Computed values

## Ta2SnO6 (C2/c), Fe substituting for Ta, 1 in 8
RS-DDH results
calculated energy gap between occupied and unoccupied states: 0.550 eV
M_tot per cell: 3 Bohr magnetons
maximum site-projected spin moment: 1.875 Bohr magnetons

## VSb2Se4 (C2/m, #12), neutral Va_Sb center (site 1 of 2), 28 atoms per supercell
HISS results
calculated energy gap between occupied and unoccupied states: 0.672 eV
M_tot per cell: 9 Bohr magnetons
maximum site-projected spin moment: 2.669 Bohr magnetons

## Ga4Al2AsSb5 (P1), Sn substituting for Ga (site 2 of 4), 1 in 12
r2SCAN results
calculated energy gap between occupied and unoccupied states: 0.000 eV

## IrCs2OCl5 (Cmcm, #63), N_O center, 1 in every 4 substituted
HISS results
calculated energy gap between occupied and unoccupied states: 2.838 eV
M_tot per cell: 7 Bohr magnetons
maximum site-projected spin moment: 0.878 Bohr magnetons

## lithium lanthanum iron oxide (LiLa2FeO6) (R-3, #148), Ti_La center, 1 in every 8 substituted
r2SCAN+rVV10 results
remark: not the ground state
calculated energy gap between occupied and unoccupied states: 0.096 eV

## CuSnSb (F-43m)
r2SCAN+rVV10 results
calculated energy gap between occupied and unoccupied states: 0.000 eV

## silver bismuth tin sulfide (AgBiSnS4) (Imma, #74), Sb_Sn center, 1 in every 4 substituted
HSE06 results
calculated energy gap between occupied and unoccupied states: 0.000 eV

## calcium gold arsenide (CaAuAs) (P31m, #157), neutral Va_Ca center, 27 atoms per supercell
PBEsol+D3(BJ) results
calculated energy gap between occupied and unoccupied states: 0.000 eV